Simulation summary

Compound	Space group	Case	Method	Remark	Result
Ga4NP2As(010) slab	Cm, monoclinic	film 7.4 angstroms in thickness	PET-OMAD-S (machine-learned potential)	-	surface energy 0.70 J/m2
Y-Ga-Sn compound Y6GaSn2	P-62m, hexagonal	-	SevenNet-l3i5 (machine-learned potential)	-	shear modulus (Hill average) 18.36 GPa; Young's modulus (Hill average) 49.93 GPa; elastic constant C11 91.42 GPa; elastic constant C12 49.64 GPa; elastic constant C13 51.23 GPa; elastic constant C33 60.77 GPa
ordered Cd0.8Hg0.2O	C2/m, monoclinic	N-for-O substitution (N_O) (next to 6 Cd), on 1 of 15 sublattice sites	r²SCAN	-	lattice constant a 11.15 Å; lattice constant b 3.361 Å; lattice constant c 8.216 Å; mean distance from the doped site to its 6 nearest neighbours 2.340 Å; change in volume per atom 0.081 %
magnesium titanium bismuth oxide Mg3Ti5BiO15	P1, triclinic	pair in the far arrangement	OFR2	doubtful: it includes the strain energy of another functional's geometry	interaction energy of the pair (negative for attraction) -0.599 eV
ordered TiPtGe0.5Si0.5	R3m, rhombohedral	neutral Ge vacancy (V_Ge) (site 2 of 2), supercell size: 48 atoms	r²SCAN	doubtful	net spin moment of the cell 0.222 μB; largest spin moment on one atom 0.083 μB
ordered AuIn0.5Al1.5	P-4m2, tetragonal	neutral Au interstitial (Au_i), supercell size: 24 atoms	vdW-DF-cx	-	density of states within about 0.4 eV of the Fermi level 0.259 states/eV per atom
ZnB2C8N8	P-3m1, trigonal	-	LDA	-	calculated smallest direct gap 5.467 eV
MoTa4S3Se7	Cm, monoclinic	N-for-S substitution (N_S) (site 1 of 3), on 1 of 9 sublattice sites	SevenNet-l3i5 (machine-learned potential)	doubtful: it includes the strain energy of another functional's geometry	substitution energy 1.35 eV